First-principles data

- Cs4Cu10Au5 (P4/n, No. 85), wavelength: 633, thickness: 10: r2SCAN meta-GGA CIELAB b* 9, chroma C* 12, solar-weighted absorptance of a planar surface 53 %, T_vis (daylight, 10 nm thick film) 59 %, hyperbolic window width ΔE 0.76 eV, 633 nm reflectivity contrast between light polarizations 50 points
- Li5Ge4 (Amm2, No. 38), wavelength: 633, thickness: 10: DFT (PBEsol) CIELAB b* -2, chroma C* 2, solar-weighted absorptance of a planar surface 26 %, T_vis (daylight, 10 nm thick film) 39 %, hyperbolic window width ΔE 0.55 eV, 633 nm reflectivity contrast between light polarizations 57 points